According to SevenNet-l3i5 (machine-learned potential), CO₄Sn (P4/nbm) has a volume of 9 Å³/atom.
At the PBE level, HfNb₂O₈Zr (P4̄m2) (under biaxial strain of -2% in the (001) plane) shows a volume of 11 Å³/atom.
At the PBE level, HfZrNbN3 (P3m1) (+3% uniaxial strain along [0001]) shows a volume of 12 Å³/atom.
At the MACE-MPA-0 (machine-learned potential) level, W2MoSi6 (Fmmm) (+0.75% uniaxial strain along [001]) shows a volume of 14 Å³/atom.